Computed values

r2SCAN+rVV10, without spin-orbit coupling, over all directions run on spinel Lu2CdSe4 finished: electron band mass = 0.21 mₑ
HSE06 with spin-orbit coupling where it matters, over all directions run on Sc3GaO6 [Ia-3], carriers: electrons finished: electron band mass = 0.47 mₑ